Within harmonic transition-state theory on r2SCAN+rVV10//rev-vdW-DF2, the reaction CCCC* → 2 C2* on Ru/Si-terminated CsCl-type RuSi(110) (remark: the same calculation in rev-vdW-DF2 missed its lab check on barriers) is found to have a log10 of the backward rate constant in s⁻¹ (300 °C, per site at unit coverages) of 4.4. An O atom (bonded to 1 In and 2 Ga at 1.83 to 2.10 Å) in amorphous In-Ga-Zn oxide (In:Ga:Zn = 1:3:2) (defect-free, quenched sample 5) was studied in HSE06 on r2SCAN geometries (remark: such values missed their lab check; a learned potential made the glass), where its quadrupole coupling C_Q of ¹⁷O equals 4.91 MHz. The carbon-fluorine pair (CSi–FC) in 4H-silicon carbide (space group P6$_{3}$mc) (4H polytype, charge -1, Cs symmetry, atom: the defect's F, with 1 Si as neighbours) was studied in r²SCAN, where its single-atom (Einstein) wavenumber (stiffest axis, with all other atoms held) equals 647 cm-1, its single-atom (Einstein) wavenumber (middle axis, with all other atoms held) equals 322 cm-1 and its single-atom (Einstein) wavenumber (softest axis, with all other atoms held) equals 187 cm-1. Within r2SCAN on HSE06 geometries, a gold interstitial defect ($\mathrm{Au_{i}}$) in β-silicon nitride (charge -2, spin 1/2, about Cs symmetry, nucleus: N with 3 Si at 1.69 to 1.82 Å, 1.82 Å from the atom with the most spin, mean of 2 alike) (remark: this charge is never the stable one) is found to have a quadrupole coupling eQVzz/h of ¹⁴N of -2.11 MHz and a net spin on the atom (in its Voronoi cell) of 0.048 electrons. Within HSE06 ΔSCF on r2SCAN geometries, the O atom (of those within 4 Å) whose 1s level changes most at an O vacancy (charge 0) in amorphous indium gallium zinc oxide with an atomic ratio of In:Ga:Zn = 5:1:3 (remark: not checked against measurements; a learned potential made the glass; some sites may ionize in a larger cell; some sites aren't minima in HSE06) is found to have a core-level O 1s binding-energy shift (relative to its element's mean in the defect-free film, mean over 15 sites) of -0.07 eV, a core-level O 1s binding-energy shift (relative to its element's mean in the defect-free film, lowest of 15 sites) of -1.10 eV, a core-level O 1s binding-energy shift (relative to its element's mean in the defect-free film, highest of 15 sites) of 0.59 eV and a scatter (1σ) of the core-level O 1s binding-energy shift (over 15 sites) of 0.40 eV. Within RPBE ΔSCF on r2SCAN+rVV10 geometries, a C atom (in C6H5S; bonded to H and 2 C, and to Ru of the surface; C-C 1.44 to 1.45 Å, C-surface Ru 2.20 Å; one of 3 alike) of reacted PhSH (split into C6H5S (on O and Ru) and H (on Ru)) on 0.25 ML O(hcp)/Ru(0001)-(2×2) (coverage 0.99 per nm²) (remark: not checked against measurements; other products may be lower) is found to have a core-level C 1s binding-energy shift (relative to C bonded to H and 2 C in gaseous PhSH, 1.39 and 1.39 Å from its heavy neighbours, after adding the adsorbate-free surface's work function) of -1.30 eV. Within HSE06, a gold-on-gallium substitution (AuGa) in IGZO (space group P2/m) (with its cations ordered, net spin 0 μB at charge 0 and 1 μB at charge -1) (remark: such energies were too low in their lab check) is found to have a vertical photoionization energy (electron release from charge -1) of 1.63 eV and a vertical emission energy if radiative (hole capture at charge -1) of 1.39 eV. Within DD-PBE0, oxygen vacancy (V_O) in amorphous indium gallium zinc oxide with In:Ga:Zn = 4:1:1 (mean over sites) (remark: a learned potential made the glass; not checked against measurements; leaves out sites that trap nothing, so probably too deep for the whole film; some of its traps are shallow in r2SCAN, and may ionise in a larger cell) is found to have a transition level below conduction band (+2/0) of -0.08 eV, a transition level below conduction band (+2/0, after any downhill hop at each charge) of -0.30 eV and a transition level below conduction band (+2/0, with both charges kept at one site) of 0.10 eV. the elementary step IrCl3* + * → IrCl2* + Cl* on Ir(111) was studied in harmonic transition-state theory on rev-vdW-DF2 (remark: this method missed its lab check on barriers; it probably has a faster way to split), where its log10 of the forward rate constant in s⁻¹ (200 °C) equals 9.5, its log10 of the forward rate constant in s⁻¹ (300 °C) equals 10.1, its log10 of the forward rate constant in s⁻¹ (400 °C) equals 10.5 and its log10 of the reaction probability per collision from the gas (300 °C) equals 0.0. Within PBEsol, tetragonal ZrO$_{2}$:Gd,Ta (P42/nmc, 6.25% Gd and 6.25% Ta relative to all cations) (stress-free, one quasi-random Zr28Gd2Ta2O64 cell) (remark: not checked against measurements; 4f levels left out) is found to have a computed band gap (counting any defect levels) of 3.9 eV. An In atom (neighbours O at 2.03, 2.06, 2.15, 2.17 and 2.21 Å; nearest metal Ga at 3.17 Å) in amorphous oxide of In and Ga in the atomic ratio 1:1 (defect-free, quenched sample 1) was studied in r²SCAN (remark: not checked against measurements; a learned potential made the glass), where its initial-state In 1s binding-energy shift (relative to its element's mean in the defect-free film) equals -0.09 eV. a 6-atom Al cluster on monolayer WS2 (unreacted with the surface) was studied in rev-vdW-DF2 (remark: the same calculation in r2SCAN+rVV10 missed its lab check; a larger cell may hold a lower, longer shape), where its energy of the heaped or upright form less the flat-lying form equals -0.63 eV. Within HSE06, a technetium dopant on a hafnium site in baddeleyite-type hafnium(IV) oxide (spin magnetic moments of 2 and 3 μB in charge states +1 and 0, respectively) (remark: such values missed their lab check) is found to have a relaxation energy (charge +1, from the geometry of charge 0) of 1.34 eV, a Huang Rhys factor (charge +1, from the geometry of charge 0) of 33, an effective phonon energy (charge +1, along the +1/0 configuration coordinate) of 35 meV, a relaxation energy (charge 0, from the geometry of charge +1) of 1.57 eV, a Huang Rhys factor (charge 0, from the geometry of charge +1) of 51 and an effective phonon energy (charge 0, along the +1/0 configuration coordinate) of 27 meV. Within r²SCAN, B on Ge's site next to interstitial H in diamond-cubic Ge (space group Fd-3m) (at the measured lattice, charge 0, C3v symmetry, local vibrational mode: the highest of 4, mainly a stretch of B-H) (remark: rough, as the stretch pulls hard on its neighbours) is found to have a harmonic wavenumber of 1890 cm-1, a harmonic wavenumber (64-site cell, one k-point) of 1892 cm-1, a harmonic wavenumber (D in place of the defect's H) of 1359 cm-1 and a harmonic wavenumber (¹⁰B in place of ¹¹B at the defect's B) of 1893 cm-1. CH$_{2}$NH* -> CHNH* + H* on IrSi(011) with Si termination, in the b < a < c setting was studied in optB88-vdW//rev-vdW-DF2 (remark: not checked against measurements), where its reaction energy (each species adsorbed separately) equals -0.12 eV. Within rev-vdW-DF2, c-C(CHC)CCCHCH/Rh(211) is found to have a shortest bond from adsorbate C to surface Rh of 1.96 Å and a longest C-C bond length within the adsorbate of 1.48 Å.